Computed values

Formula; Space group; Case; Functional; Result
alpha-quartz silica; -; +1.6% (0001) biaxial strain, out-of-plane dimension fixed; PET-OMat-S (machine-learned potential); "ΔE vs. the undeformed cell 2.006 meV per atom; average in-plane stress (tensile positive) 1.452 GPa"
MgInAlO4; No. 74; uniaxial strain ε = -1% along [001]; SevenNet-0+D3(BJ) (machine-learned potential); "ΔE vs. the undeformed cell 0.471 meV per atom; uniaxial normal stress (compression negative) -1.312 GPa"
24R-silicon carbide; -; +1.5% uniaxial deformation along [11-20], cell otherwise fixed; Vashishta (force field); "ΔE vs. the undeformed cell 2.840 meV per atom; uniaxial normal stress (compression negative) 5.742 GPa"
La3FeAl2O9; No. 123; under biaxial strain of -2% in the (110) plane; SevenNet-0 (machine-learned potential); "ΔE vs. the undeformed cell 10.40 meV per atom; average in-plane stress (tensile positive) -7.460 GPa"
MnFeCo6; No. 123; uniaxial strain ε = -2.4% along [110]; MEAM (force field); "ΔE vs. the undeformed cell 4.929 meV per atom; uniaxial normal stress (compression negative) -6.038 GPa"
In6PNAs4; Pmm2; +2.4% biaxial strain in the (001) plane; PET-OMat-S (machine-learned potential); "ΔE vs. the undeformed cell 6.887 meV per atom; average in-plane stress (tensile positive) 1.669 GPa"
Ga3PAs2; No. 156; +1.5% (0001) biaxial strain, out-of-plane dimension fixed; PET-MAD-S 1.6 (machine-learned potential); "ΔE vs. the undeformed cell 4.988 meV per atom; average in-plane stress (tensile positive) 2.376 GPa"
VCr3B3C; Amm2; +1.6% biaxial strain in the (001) plane; MACE-MPA-0 (machine-learned potential); "ΔE vs. the undeformed cell 8.564 meV per atom; average in-plane stress (tensile positive) 10.20 GPa"